Computed values

Task: estimate the PET-OMAD-S (machine-learned potential) result for ordered Ge0.9Si0.1 (#119) (+2.25% shear strain between [100] and [001]).
Answer: E(ε) − E(0) 1.892 meV/atom and τ 1.176 GPa

Q: What does PBEsol give for rock-salt lanthanum phosphide (#225) (-2.4% biaxial strain in the (001) plane)?
A: The E(ε) − E(0) is 20.45 meV/atom and the mean in-plane normal stress in the tension-positive convention is -5.401 GPa.

Task: estimate the PET-MAD-S 1.6 (machine-learned potential) result for Ga3Al2N5 (I-4m2) (+2% uniaxial strain along [100]).
Answer: E(ε) − E(0) 3.918 meV/atom and uniaxial tensile stress (negative in compression) 5.752 GPa

Q: What does PET-MAD-S 1.6 (machine-learned potential) give for ordered Si0.5Ge0.5 (#44) (+1.6% uniaxial strain along [100], other dimensions held)?
A: The E(ε) − E(0) is 2.484 meV/atom and the uniaxial tensile stress (negative in compression) is 2.285 GPa.

Task: estimate the MACE-MPA-0 (machine-learned potential) result for ordered Ge1.5Si1.5N4 (#146) (+2.4% biaxial strain in the (10-10) plane).
Answer: E(ε) − E(0) 15.73 meV/atom and mean in-plane normal stress in the tension-positive convention 9.476 GPa

Task: estimate the rigid-ion Morse (force field) result for ordered Mg0.5Zn0.5O (#8) (+1.5% uniaxial strain along [001]).
Answer: E(ε) − E(0) 0.850 meV/atom and uniaxial tensile stress (negative in compression) 1.552 GPa

Q: What does PET-OMat-S (machine-learned potential) give for Co3 Pd2 (#166) (+0.8% biaxial strain in the (001) plane)?
A: The E(ε) − E(0) is 1.886 meV/atom and the mean in-plane normal stress in the tension-positive convention is 2.881 GPa.

Task: estimate the SevenNet-0 (machine-learned potential) result for NiAs-type chromium monotelluride (#194) (-1% biaxial strain in the (0001) plane).
Answer: E(ε) − E(0) 1.279 meV/atom and mean in-plane normal stress in the tension-positive convention -0.808 GPa

Q: What does PET-MAD-S 1.6+D3(BJ) (machine-learned potential) give for ordered Zr0.5Ti0.5O2 (#65) (+1.5% uniaxial strain along [001], other dimensions held)?
A: The E(ε) − E(0) is 3.628 meV/atom and the uniaxial tensile stress (negative in compression) is 6.717 GPa.

Task: estimate the PBE result for WZ gallium arsenide (+1.2% uniaxial strain along [11-20]).
Answer: E(ε) − E(0) 1.081 meV/atom and uniaxial tensile stress (negative in compression) 1.212 GPa

Q: What does EAM (force field) give for alpha-iron (+1.2% uniaxial strain along [001])?
A: The E(ε) − E(0) is 0.724 meV/atom and the uniaxial tensile stress (negative in compression) is 1.696 GPa.

Task: estimate the r2SCAN result for As3 B1 Ga2 (#156) (+2% biaxial strain in the (0001) plane).
Answer: E(ε) − E(0) 8.848 meV/atom and mean in-plane normal stress in the tension-positive convention 3.495 GPa

Q: What does PBEsol give for C1 Ge1 Si1 Sn1 (#31) (+1.5% uniaxial strain along [100]) (remark: doubtful)?
A: The E(ε) − E(0) is 2.150 meV/atom.

Task: estimate the RPBE result for cesium hafnium iodide (Cs2HfI6) (#225) (+2% biaxial strain in the (110) plane).
Answer: E(ε) − E(0) 0.907 meV/atom and mean in-plane normal stress in the tension-positive convention 0.137 GPa

Task: estimate the PET-OMat-S (machine-learned potential) result for Zr3GeO8 (I-42m) (+1.6% biaxial strain in the (001) plane, other dimensions held).
Answer: E(ε) − E(0) 9.130 meV/atom and mean in-plane normal stress in the tension-positive convention 7.912 GPa

Task: estimate the PET-OMAD-S (machine-learned potential) result for Ta1 Ti1 W2 (#164) (+1% uniaxial strain along [11-20]).
Answer: E(ε) − E(0) 0.656 meV/atom and uniaxial tensile stress (negative in compression) 1.335 GPa

Q: What does PET-MAD-S 1.6 (machine-learned potential) give for a 2D slab of Pt1 S4 Se2 Sn2 (+0.8% biaxial strain in its plane)?
A: The E(ε) − E(0) is 1.472 meV/atom and the average in-plane stress (tensile positive) is 0.736 N/m.

Task: estimate the PET-OMat-S (machine-learned potential) result for Mo1 Se8 V3 (#12) (-2.4% biaxial strain in the (001) plane).
Answer: E(ε) − E(0) 10.68 meV/atom and mean in-plane normal stress in the tension-positive convention -3.696 GPa

Q: What does PET-OMat-S (machine-learned potential) give for ordered Sc0.4In0.4Al0.2N (#107) (+2.4% uniaxial strain along [001])?
A: The E(ε) − E(0) is 3.285 meV/atom and the uniaxial tensile stress (negative in compression) is 3.462 GPa.

Task: estimate the PET-OMat-S (machine-learned potential) result for C2 K2 Pt1 (#164) (+1.5% biaxial strain in the (11-20) plane).
Answer: E(ε) − E(0) 6.388 meV/atom and mean in-plane normal stress in the tension-positive convention 2.633 GPa

Q: What does PET-MAD-S 1.6 (machine-learned potential) give for As3 Ga1 In2 (#9) (+3% shear strain between [001] and [010])?
A: The E(ε) − E(0) is 2.553 meV/atom and the τ is 1.011 GPa.

Q: What does MACE-MPA-0 (machine-learned potential) give for a 2D slab of tungsten disulfide (WS2) (+1.5% biaxial strain in its plane)?
A: The E(ε) − E(0) is 6.592 meV/atom and the average in-plane stress (tensile positive) is 2.309 N/m.

Task: estimate the LDA result for Al1 As6 In5 (#156) (-2.25% biaxial strain in the (0001) plane) (remark: doubtful).
Answer: E(ε) − E(0) 11.26 meV/atom

Task: estimate the GFN1-xTB (tight binding) result for a 2D slab of S1 Se1 W1 (+3% uniaxial strain in its plane, at right angles to a shortest lattice vector, other dimensions held).
Answer: E(ε) − E(0) 8.884 meV/atom and σ_2D (uniaxial, tensile positive) 3.006 N/m

Task: estimate the PET-OMAD-S (machine-learned potential) result for Pt1 Si1 Ti1 (#62) (+1.6% biaxial strain in the (001) plane, other dimensions held).
Answer: E(ε) − E(0) 9.317 meV/atom and mean in-plane normal stress in the tension-positive convention 6.159 GPa

Q: What does PBE give for Al2 In1 Sb3 (#156) (+1.5% uniaxial strain along [1-100], other dimensions held)?
A: The E(ε) − E(0) is 1.829 meV/atom and the uniaxial tensile stress (negative in compression) is 1.203 GPa.

Q: What does PET-OMAD-S (machine-learned potential) give for ordered ZnS0.8Se0.2 (#160) (-1.5% uniaxial strain along [11-20])?
A: The E(ε) − E(0) is 1.267 meV/atom and the uniaxial tensile stress (negative in compression) is -1.373 GPa.

Q: What does PET-OMAD-S (machine-learned potential) give for ordered Sn0.2Si0.8C (#8) (-0.5% uniaxial strain along [010])?
A: The E(ε) − E(0) is 0.317 meV/atom and the uniaxial tensile stress (negative in compression) is -1.820 GPa.

Task: estimate the rigid-ion Morse (force field) result for Ca1 O7 Sr2 Ti2 (#107) (+1.5% uniaxial strain along [001]).
Answer: E(ε) − E(0) 1.340 meV/atom and uniaxial tensile stress (negative in compression) 2.228 GPa

Task: estimate the CHGNet 0.3.0 (machine-learned potential) result for ordered Ta0.25Nb0.75Co2 (#160) (+3% biaxial strain in the (0001) plane).
Answer: E(ε) − E(0) 15.37 meV/atom and mean in-plane normal stress in the tension-positive convention 6.266 GPa

Task: estimate the EAM (force field) result for WMoCo6 (P-6m2) (-1.5% uniaxial strain along [11-20]).
Answer: E(ε) − E(0) -25.93 meV/atom and uniaxial tensile stress (negative in compression) 8.468 GPa

Task: estimate the MACE-MPA-0 (machine-learned potential) result for O6 Pb1 Sr1 Ti1 Zr1 (#99) (+3% uniaxial strain along [001], other dimensions held).
Answer: E(ε) − E(0) 3.592 meV/atom and uniaxial tensile stress (negative in compression) 2.457 GPa